Computed values

compound	space group	case	theory	result	measured
TiNi$_{2}$Pt	P4/mmm, no. 123	-	DFT (r2SCAN)	density ρ 11.77 g/cm3; mean nearest-neighbor separation 2.618 angstrom; unit cell dimension a 3.710 angstrom; lattice parameter c 3.694 angstrom; mean distance d$_{avg}$ of the 12 nearest atoms from the Pt site 2.620 angstrom	-
Co$_{2}$InAg$_{3}$Al$_{4}$	Amm2, no. 38	-	DFT (r2SCAN)	density ρ 7.324 g/cm3; mean nearest-neighbor separation 2.598 angstrom; unit cell dimension a 4.082 angstrom; lattice parameter b 4.080 angstrom; lattice parameter c 18.09 angstrom; mean distance d$_{avg}$ of the 13 nearest atoms from the Al site 2.740 angstrom	-
Eu$_{2}$NiCuAs$_{2}$	P$\bar{6}$m2, no. 187	-	DFT (PBEsol)	density ρ 8.165 g/cm3; mean nearest-neighbor separation 2.596 angstrom; unit cell dimension a 4.086 angstrom; lattice parameter c 8.103 angstrom; mean distance d$_{avg}$ of the 12 nearest atoms from the Eu site 3.110 angstrom	-
W$_{4}$Ru$_{3}$Al	Pmmm, no. 47	-	DFT (r2SCAN)	density ρ 14.74 g/cm3; mean nearest-neighbor separation 2.672 angstrom; unit cell dimension a 2.817 angstrom; lattice parameter b 4.624 angstrom; lattice parameter c 9.216 angstrom; average distance from the W site to its first coordination shell 2.850 angstrom	-
HgIn$_{2}$PbI$_{3}$Cl	P1, no. 1	ordering with P1 symmetry, 40% of pairs unlike	DFT (r2SCAN)	density ρ 5.871 g/cm3; mean nearest-neighbor separation 3.111 angstrom; unit cell dimension a 7.385 angstrom; lattice parameter b 9.249 angstrom; lattice parameter c 9.986 angstrom	-
Lu$_{6}$O$_{6}$SeS$_{2}$	P$\bar{3}$1m, no. 162	-	DFT (r2SCAN)	density ρ 9.053 g/cm3; mean nearest-neighbor separation 2.338 angstrom; unit cell dimension a 6.453 angstrom; lattice parameter c 6.555 angstrom; mean distance d$_{avg}$ of the 4 nearest atoms from the Lu site 2.231 angstrom	-
NaLiSnTeO$_{6}$	R3, no. 146	-	hybrid DFT (HSE06)	density ρ 4.892 g/cm3; mean nearest-neighbor separation 1.983 angstrom; unit cell dimension a 5.285 angstrom; lattice parameter c 15.67 angstrom; mean distance d$_{avg}$ of the 6 nearest atoms from the Sn site 2.069 angstrom	-
Ba$_{2}$CaAs$_{2}$	Cmc2$_{1}$, no. 36	-	DFT (r2SCAN)	density ρ 4.275 g/cm3; mean nearest-neighbor separation 3.067 angstrom; unit cell dimension a 4.774 angstrom; lattice parameter b 18.08 angstrom; lattice parameter c 8.364 angstrom; mean distance d$_{avg}$ of the 4 nearest atoms from the Ca site 2.944 angstrom	-
In$_{2}$B$_{2}$Sb$_{3}$As	P3m1, no. 156	-	r2SCAN+rVV10	density ρ 5.912 g/cm3; mean nearest-neighbor separation 2.362 angstrom; unit cell dimension a 4.016 angstrom; lattice parameter c 13.90 angstrom; average distance from the Sb site to its first coordination shell 2.403 angstrom	-
WZn$_{7}$	Fm$\bar{3}$m, no. 225	-	DFT (PBEsol)	density ρ 9.438 g/cm3; mean nearest-neighbor separation 2.712 angstrom; unit cell dimension a 7.671 angstrom; mean distance d$_{avg}$ of the 12 nearest atoms from the W site 2.712 angstrom	-
AlCu$_{6}$	C2/m, no. 12	-	DFT (PBEsol)	density ρ 8.248 g/cm3; mean nearest-neighbor separation 2.513 angstrom; unit cell dimension a 8.465 angstrom; lattice parameter b 2.626 angstrom; lattice parameter c 7.411 angstrom; conventional-cell β 93.83 deg	-
SnHg$_{3}$S$_{4}$	P$\bar{4}$3m, no. 215	biaxially strained by +2% in the (001) plane	hybrid DFT (HSE06)	density ρ 6.285 g/cm3; mean nearest-neighbor separation 2.611 angstrom; minimum distance from Sn to its nearest neighbors 2.763 angstrom; maximum distance from Sn to its first-shell neighbors 2.763 angstrom; strain perpendicular to the (001) plane -3.131 %	-
Y$_{2}$MnS$_{4}$	Fd$\bar{3}$m, no. 227	uniaxially strained by +2% along [001]	DFT (PBEsol)	density ρ 3.657 g/cm3; mean nearest-neighbor separation 2.497 angstrom; minimum distance from S to its nearest neighbors 2.412 angstrom; maximum distance from S to its first-shell neighbors 2.724 angstrom; average strain perpendicular to the loading direction -0.734 %	unstrained Y2MnS4 (orthorhombic, Cmcm): density = 3.975 g/cm³ (X-ray density)
W$_{3}$RuS$_{4}$	P$\bar{1}$, no. 2	-	DFT (r2SCAN)	density ρ 10.02 g/cm3; mean nearest-neighbor separation 2.372 angstrom; unit cell dimension a 6.391 angstrom; lattice parameter b 6.416 angstrom; lattice parameter c 6.480 angstrom; mean distance d$_{avg}$ of the 6 nearest atoms from the Ru site 2.469 angstrom	-
MnFe11Ir4	Pm-3m	-1.6% biaxial strain in the (001) plane	DFT (r2SCAN)	density ρ 11.74 g/cm3; mean nearest-neighbor separation 2.535 angstrom; minimum distance from Ir to its nearest neighbors 2.521 angstrom; maximum distance from Ir to its first-shell neighbors 2.558 angstrom; strain perpendicular to the (001) plane 2.153 %	-
TiNbCo$_{2}$Cu	Ama2, no. 40	-	DFT (r2SCAN)	density ρ 7.970 g/cm3; mean nearest-neighbor separation 2.434 angstrom; unit cell dimension a 5.853 angstrom; lattice parameter b 9.588 angstrom; lattice parameter c 9.569 angstrom	-